Formula, Symmetry, Functional, Remark, Excess enthalpy over a mechanical mixture of I4/mmm Ag3In and I4/mmm Au3In [meV per atom]
Ag2AuIn, "Imm2, orthorhombic", MACE-MPA-0 (machine-learned potential), -, -34.06
AgAu5In2, C2, DFT-PBEsol, doubtful: the cell and its end members may not have kept one structure, -15.03